Q: What does TPSS give for Ir4As4Te3Se (R3, No. 146) (remark: doubtful: it includes the strain energy of another functional's geometry)?
A: The alloy formation enthalpy from the P213 parent compounds IrAsTe and IrAsSe is 17.21 meV per atom.